Formula	Symmetry	Case	Method	Result
Sc2Se	Pnma	(100) surface, 10.8 Å film	PET-OMat-S (machine-learned potential)	surface energy 0.80 J/m2
B1 W1	C2/c	-	r2SCAN+rVV10+SOC	density of states within about 0.4 eV of the Fermi level 0.354 states/eV per atom